Computed values

compound; space group; case; method; remark; result
Sc2FeCo3; P63/mmc; (10-10) surface, 12.6 Å film; DFT-HSE06; -; net magnetic moment 1.03 μB/atom
Cr3Mn3O8; C2/m; neutral Cr vacancy (site 2 of 2), 28-atom cell; DFT-PBEsol; not the ground state; "net spin moment of the cell 40 μB; largest spin moment on one atom 3.899 μB"
ZrS2I2; -; sheet; DFT-PBEsol; -; electron affinity 4.60 eV
Ta2WV3C6; P-1; Cr-on-vanadium substitution (site 2 of 2), 1 in every 6 substituted; DFT-PBEsol; -; "lattice constant a 3.034 Å; lattice constant b 5.192 Å; lattice constant c 7.988 Å; mean distance from the doped site to its 6 nearest neighbours 2.101 Å; change in volume per atom -0.218 %"
GaAl5As3Sb3; Pmm2; Se-on-Sb substitution (site 1 of 3), 1 in every 6 substituted; DFT-PBEsol; -; substitution energy -0.28 eV
Al4Sb3P; P-43m; neutral Al vacancy, 32 atoms per supercell; DFT-r2SCAN; doubtful: the moment doesn't fit the electron count, so bands are partly filled on this k-mesh; "net spin moment of the cell 1.817 μB; largest spin moment on one atom 0.154 μB"
AgGaOS; P21/c; (001) surface, 14.6 Å film; DFT-HSE06; -; ionization energy 6.76 eV
HfCuGaAl; Pmmm; -; N12; -; density of states within about 0.4 eV of the Fermi level 0.351 states/eV per atom